{"formula": "orthorhombic sodium trichloride", "sg": "#62", "xc": "r2SCAN meta-GGA", "V/N [Å³/atom]": 23.9}
{"formula": "rhombohedral Ra3SnSeS3", "sg": "#160", "xc": "r2SCAN+rVV10", "net magnetic moment μ [μB/atom]": 0.00}
{"formula": "rhombohedral Na2PtP (sodium platinum phosphide)", "sg": "#160", "xc": "phonons alone in r2SCAN, at 300 K", "electron λ_mfp (300 K, r2SCAN) [nm]": 5.2}
{"formula": "tetragonal Zr2CN", "sg": "#123", "xc": "DFT (PBEsol)", "square-wire resistivity ρ (w = 8 nm, T = 300 K) [μΩ·cm]": 18.9}
{"formula": "tetragonal CoNiSi4 (cobalt nickel silicide)", "sg": "#123", "xc": "anisotropic Eliashberg theory in PBEsol", "Tc obtained by solving the anisotropic Eliashberg equations [K]": 0.0}
{"formula": "ThPd5", "sg": "Cmmm", "xc": "DFT (PBEsol)", "ωln [meV]": 12.4, "λep⟨(ħω)²⟩ [meV²]": 24}
{"formula": "ScTeBr", "sg": "Pmmn", "xc": "r2SCAN+D4", "conduction-band effective mass [m_0]": 1.35}
{"formula": "tetragonal BeB2S4", "sg": "#82", "xc": "r2SCAN meta-GGA", "V/N [Å³/atom]": 14.1}
{"formula": "cubic NaMgCoH6 (sodium magnesium cobalt hydride)", "sg": "#216", "xc": "r2SCAN meta-GGA", "high-frequency dielectric constant": 4.03, "lowest zone-centre optical mode frequency [cm^-1]": 155, "ω_max(Γ) with LO–TO splitting [cm^-1]": 2077}
{"formula": "rhombohedral CaSiH", "sg": "#166", "xc": "r2SCAN with the coupling to phonons", "Sommerfeld constant γ from r2SCAN [mJ/(mol K²)]": 1.21}
{"formula": "tetragonal Rb2(N3)I", "sg": "#139", "xc": "HSE06 hybrid DFT", "calculated minimum direct energy gap [eV]": 5.71}
{"formula": "orthorhombic CaAuCd intermetallic", "sg": "#62", "xc": "r2SCAN meta-GGA", "spectral bandwidth of optical hyperbolicity [eV]": 0.00, "chroma in the L*a*b* color space": 5, "CIE 1976 lightness (L*)": 83, "a* (redness/greenness)": -4, "b*": -1, "lowest plasma energy ħω_p over all polarisations [eV]": 4.20}
{"formula": "tetragonal YB2C2", "sg": "#127", "xc": "r2SCAN meta-GGA", "Fermi velocity (RMS average) [10⁵ m/s]": 7.59}
{"formula": "Sr2Ga2S", "sg": "R-3m", "xc": "phonons alone in PBEsol, at 300 K", "electron λ_mfp(300 K) [nm]": 8.2}
{"formula": "hexagonal Hf2ZrHgB4 (hafnium zirconium mercury boride)", "sg": "#187", "xc": "r2SCAN meta-GGA", "E_f [eV/atom]": -0.83}
{"formula": "trigonal YAlSeO6", "sg": "#149", "xc": "r2SCAN meta-GGA", "V/N [Å³/atom]": 11.1}